Formula, Case, Functional, Remark, Result
(101) surface of α-cristobalite SiO2 with 4.9 NH2 groups per nm², "band of the symmetric N-H stretch of weakly hydrogen-bonded NH2 bonded to Si (one mode per cell) at the reacting site before the step N-H* + SiMe3(NMe2) → N-SiMe3* + HNMe2, in-plane cell area of 1.6 nm²", r2SCAN+rVV10, such values missed their lab check in r2SCAN+rVV10; one of several forms of this termination, harmonic wavenumber 3460 cm-1; harmonic wavenumber with D in place of H 2509 cm-1
otherwise clean Si(001)-2×1, "band of the Ge-H stretch of GeH bonded to three Si (one mode per cell) at the reacting site before the step H* + H* → H2(g) (at neighbouring atoms of two dimers in one row (Si-H and Ge-H)), 2.4 nm² cell", DFT (PBEsol), -, harmonic wavenumber 2023 cm-1